non-crystalline In–Ga–Zn oxide with [In]:[Ga]:[Zn] = 3:2:1, In atom (bonded to 5 O; to 4 O without the defect; 3.50 Å from the defect) at interstitial H (charge -1; as H on metal; nearest metals In at 1.8 Å, Zn at 2.1 Å, Ga at 2.7 Å, Zn at 3.1 Å and Ga at 3.5 Å)
functional: r²SCAN
remark: such values missed their lab check, which had only other elements; a learned potential made the glass; usually not the lowest form at this charge
¹¹⁵In quadrupolar coupling constant C_Q: -377 MHz
asymmetry parameter η of the electric field gradient tensor: 0.33